Calculated properties

Formula & Symmetry & Case & Theory & Result \\
\hline
O$_{6}$RuSrTe & P312 & - & mBJ & total magnetic moment per atom 0.22 μ_B/atom \\
Bi$_{2}$Cs$_{2}$MgSr & P$\bar{4}$m2 & - & PBEsol & B$_{0}$ 17 GPa \\
AlMoSb & I4mm & - & TM & formation enthalpy -0.27 eV/atom \\
LuSb2O4Cl & P4/mmm & +1.6% biaxial strain in the (100) plane & r2SCAN & atomic volume 15.7 Å³ per atom \\
Cd$_{3}$Ge$_{2}$MgO$_{8}$ & R$\bar{3}$m & - & TASK & electron effective mass m* 0.28 mₑ \\
CoTi$_{3}$ & Immm & - & PBEsol & atomic volume 14.4 Å³ per atom \\
Ru3ZnSiGe & I4/mmm & - & HSE06 & DOS within ~0.4 eV of E$_{F}$ 0.385 states/eV per atom \\
LiNbPtHg & F-43m & - & PET-OMat-S (machine-learned potential) & B$_{0}$ 141 GPa \\